First-principles data

r2SCAN predicts that MgNi3Ge2 (P63/mmc, #194) has a reflectance (450 nm) of 46 %, a reflectance (550 nm) of 54 %, a reflectance (633 nm) of 55 % and a reflectance (650 nm) of 56 %.